Calculated properties

crystal & symmetry & system & experiment & method & remark & electron effective mass [electron masses] \\
\hline
Ga$_2$InO$_6$Sc & P-3m1, #164 & - & - & PBE & - & 0.30 \\
BrKO$_3$ & R3m, #160 & -3% biaxial strain in the (0001) plane, other dimensions held & - & PBE+D3 & - & 0.62 \\
Ga4SeS3 & - & sheet, +1.6% uniaxial strain in its plane, at right angles to a shortest lattice vector, other dimensions held & - & PBEsol & - & 0.19 \\
InGa2Al2N5 & R3m & -0.8% biaxial strain in the (11-20) plane & - & r2SCAN & - & 0.22 \\
Cd$_4$MgTe$_5$ & Imm2, #44 & - & - & PBE & - & 0.08 \\
B$_2$O$_6$PbSi & R-3, #148 & on the lattice of PbB2GeO6 & - & PBEsol & - & 1.44 \\
Mg$_4$O$_8$SiSn & F-43m, #216 & +3% biaxial strain in the (001) plane & - & PBE & - & 0.31 \\
CsHgSbSe$_3$ & Cmc2$_1$, #36 & +1% biaxial strain in the (100) plane & - & LDA & - & 0.20 \\
Al$_2$GaInN$_4$ & Pm, #6 & - & - & r2SCAN & - & 0.21 \\
Na2ZrMoO6 & R3 & - & - & PBE & doubtful & 0.84 \\
β-germanium(IV) nitride & - & +1% biaxial strain in the (0001) plane & - & PBEsol & - & 0.24 \\
Pb$_2$Se$_2$SnTe & P3m1, #156 & at 1.5 GPa & - & PBE & doubtful: the gap is so narrow that the bands may be inverted & 0.11 \\
lithium chloride (LiCl) & P6$_3$/mmc, #194 & - & - & WC & - & 0.46 \\
zuktamrurite (iron diphosphide) & - & - & - & PBE & - & 1.24 \\
O$_9$Pb$_3$TiZr$_2$ & Amm2, #38 & -4.5% biaxial strain in the (100) plane & - & r2SCAN & doubtful & 0.53 \\
cubic BTO & - & -4.5% biaxial strain in the (110) plane, other dimensions held & unstrained BaTiO3 (P4mm): electron mass 6.5 m_e & GLLB-SC & - & 0.66 \\